| Compound | Symmetry | Theory | Result |
|---|---|---|---|
| PtSi | C2/m, monoclinic | DFT-r2SCAN | polycrystalline shear wave velocity 1.728 km/s; Debye temperature from elastic constants 230.5 K |
| Cu2RhMg3 | P4/mmm, tetragonal | PET-OMAD-S (machine-learned potential) | Voigt–Reuss–Hill shear modulus 40.87 GPa; E_Hill 105.3 GPa; stiffness matrix element C11 116.6 GPa; stiffness matrix element C12 70.58 GPa; stiffness matrix element C13 69.51 GPa; stiffness matrix element C33 98.60 GPa |
| Pb3Si5 | Pmm2, orthorhombic | PET-MAD-S 1.6 (machine-learned potential) | bulk modulus B_0 57 GPa |
| PdPtRhTa | I-4m2, tetragonal | PBEsol+DMFT | maximum PM-phase persistent d-shell moment 0.063 Bohr magnetons; largest instantaneous d-shell magnetic moment 1.229 Bohr magnetons; mass enhancement m*/m 1.056 |